* ZnF2 (100)/CuBS2 (103): r²SCAN+rVV10 with HSE06 band edges ΔEv (film relative to the substrate) -4.19 eV, ΔEc (film relative to the substrate) -0.771 eV